Calculated properties

With DFT (r2SCAN), we obtain for CeNd2Os2 (Immm) a theoretical density of 11.17 g/cc, a decomposition energy ΔEd (compound minus competing phases) of -3 meV per atom and a total density of states (TDOS) at EF of 0.85 per eV per atom.